KNaZnSe2, (001) film, about 8 Å thick (on the ordered crystal's own axes), with Te for the outermost Se by PBEsol => electron affinity 2.85 eV